When Al5 cluster adsorbed on the bare (100) surface of distorted cubic TaN (no chemical reaction with the support) is calculated with GGA-PBEsol (remark: the same calculation in r2SCAN+rVV10 missed its lab check; a larger cell may hold a lower, longer shape; a soft, vacancy-free slab, unlike the real crystal), the energy of the heaped or upright form less the flat-lying form is 0.14 eV.
We ran r2SCAN-D4//ωB97X-D3(BJ) on the gas-phase dissociative electron attachment e⁻ + InH2Cl → InHCl + H⁻ (remark: not checked against measurements) and found that its reaction threshold energy from thermochemistry at 0 K is 2.11 eV.
When Ru₂Al₃ (space group I4/mmm) (0.2 atomic percent excess aluminum) is calculated with r2SCAN + transition-state theory with r2SCAN vibrations (remark: this method missed its lab check on diffusion in compounds; uses lower magnetic states in which it wasn't relaxed; a lower path may exist), the activation energy for net-transport (non-tracer) diffusion of Ru along the c axis at 300 °C is 3.91 eV, the base-10 logarithm of the net-transport diffusion coefficient of ruthenium along [001], as distinct from its tracer value, in cm²/s at 100 °C is -55.9, the base-10 logarithm of the net-transport diffusion coefficient of ruthenium along [001], as distinct from its tracer value, in cm²/s at 300 °C is -37.4, the base-10 logarithm of the net-transport diffusion coefficient of ruthenium along [001], as distinct from its tracer value, in cm²/s at 400 °C is -32.3, the c-axis diffusion prefactor D0 for net mass transport of Ru (non-tracer) is 0.001 cm²/s and the activation volume for net-transport (non-tracer) diffusion of Ru along the c axis is 0.86 atomic volumes.
We ran r2SCAN on r2SCAN+rVV10 geometries on a Br atom (bonded to Ti; accepting an H bond from O; one of 2 alike) of intact adsorbed TiBr4 on a-Al₂O₃ (7.2 OH/nm²) (adsorbed at a surface density of 0.90 × 10¹⁴ per cm²) (remark: one small patch, and a learned potential made the glass; the surface is metastable, as it has a lower form; partly dissociated, with a bond stretched by over 18%; a bond of the surface opens) and found that its net Bader charge of the bromine atom in the ground state is -0.51 e, its Bader charge on Br in the core-hole state, including the charge of the hole is 0.10 e, its increase in the adsorbate's Bader electron population with the core hole (an overestimate of the charge transfer) is 0.22 and its spread of initial-state Br 3d5/2 binding-energy shifts over like sites (maximum minus minimum) is 0.07 eV.
We ran GGA-PBEsol on the band of the torsion of OH bonded to Si (mixed with the motion of the slab's own bonds; 7 modes per cell) on (0001) face of 4H-SiC with each surface silicon capped by a single OH group (in-plane cell area of 1.0 nm²) (remark: not checked against measurements; an idealized termination; less sure, as it couples to atoms that were held) and found that its integrated IR absorption intensity per cell, polarised along the surface normal is 0.0 km/mol.
We ran r2SCAN+rVV10 on the reaction O-HfI3* + H2S → O-HfI2(SH)* + HI (co-reactant's ligand exchange; following O-H* + HfI4 → O-HfI3* + HI; the grafted Hf is bonded to one O and one OH of the surface) on α-cristobalite SiO2(101) with 4.9 single silanols per nm² (1.63 nm² cell) and found that its R(H-I) in the transition-state geometry, new bond is 2.08 Å, its R(Hf-S) in the transition-state geometry, new bond is 2.62 Å, its TS bond length of the S–H bond that is cleaved is 1.50 Å, its TS bond length of the Hf–I bond that is cleaved is 4.19 Å and its νi(TS), lower bound is 32 1/cm.
We ran ωB97M-V//ωB97X-D3(BJ) on the gas-phase dissociation Rh(C5Me5)(CO)2⁺ → Rh(C5Me5)(CO)⁺ + CO (remark: not checked against measurements) and found that its D(0 K) is 1.54 eV.
When NaCl-type AlN with magnesium substituting for 4.17% of the cations and oxygen for 4.17% of the anions (fully relaxed, single Al₄₆Mg₂N₄₆O₂ SQS) is calculated with HSE06 on r2SCAN+rVV10 geometries (remark: the same calculation in r2SCAN+rVV10 missed its lab check), the relative energy with respect to the wurtzite phase is 268.1 meV per formula unit.
We ran RPBE//rev-vdW-DF2 on CH₃CHO(a) → CH₃CO(a) + H(a) on the Cu(111) facet (remark: not checked against measurements) and found that its reaction energy with each species adsorbed separately is 0.53 eV.
We ran ωB97M-V//ωB97X-D3(BJ) on gaseous P(OH)⁺ (cation of: hydroxophosphorus) and found that its ground-state multiplicity is 2.
When Fe substituting for Si (Fe_Si) in sinoite (Si₂N₂O) (charge -2, spin 2, about C1 symmetry, nucleus: Si with 1 O at 1.65 Å and 3 N at 1.65 to 1.75 Å, 3.06 Å from the atom with the most spin) is calculated with HSE, the site spin magnetisation (Voronoi-cell integration) is 0.009 electrons, the local s-channel spin population (PAW-sphere projection) is 0.001 electrons, the site-projected net spin of p character (PAW sphere) is 0.003 electrons and the atomic d spin population ρd (PAW sphere) is 0.003 electrons.
When direct dissociation of CO* to adsorbed C and adsorbed O over Ru(0001) is calculated with rev-vdW-DF2, the transition-state C–O bond length for the bond being broken is 1.77 Å, the absolute value of the transition-state imaginary frequency, frozen slab is 498 1/cm, the q_ads(TS), net Bader charge is -1.10 e and the zero-point energy correction to the forward activation energy is -0.09 eV.
We ran HSE06 (partly with r2SCAN force constants) + T-matrix and Boltzmann transport on B on Si's site in zinc-blende GeSi (space group F-43m) (ordered model, charge -1, no free-carrier scattering, 1e20 defects/cm³) (remark: the same calculation in r2SCAN missed its lab check on dopants that give free carriers; the real, disordered material conducts heat much less well) and found that its average rate of phonon scattering by defects at 0.5 THz is 0.0010 ns⁻¹, its average rate of phonon scattering by defects at 1 THz is 0.019 ns⁻¹, its average rate of phonon scattering by defects at 1.5 THz is 0.12 ns⁻¹, its average rate of phonon scattering by defects at 2 THz is 0.58 ns⁻¹, its average rate of phonon scattering by defects at 3 THz is 13 ns⁻¹ and its average rate of phonon scattering by defects at 4 THz is 42 ns⁻¹.
When magnesium- and hafnium-codoped wurtzite AlN, with 4.17% and 4.17% of cation sites occupied, respectively (zero pressure, single Al₄₄Mg₂Hf₂N₄₈ SQS realization, uniform (no nucleation or domain walls) switching through the layered hexagonal structure) is calculated with DFT-LDA (remark: the same calculation in r2SCAN+rVV10 missed its lab check; real films switch at far lower fields), the Ec,int from the path's maximum slope, forward direction is 23.0 MV/cm and the intrinsic Ec from the steepest slope of the path (backward) is 22.7 MV/cm.
We ran rev-vdW-DF2 on Ir(hfac)(CO)₂* dissociation to Ir(CO)₂* + hfac* on the (111) facet of iridium (hfac: hexafluoroacetylacetonate) (remark: this method puts whole depositions too far uphill) and found that its reaction energy with each species adsorbed separately is 0.14 eV.
When a C atom (bonded to 3 H and Al) of intact adsorbed AlMe3 on pristine TiN (100) facet (adsorbed at a surface density of 0.86 × 10¹⁴ per cm²) is calculated with r2SCAN+rVV10, the r(C-H) is 1.10 Å, the r(C-Al) is 1.98 Å and the height along the surface normal, measured from the adsorbate-free slab's topmost heavy atom is 2.9 Å.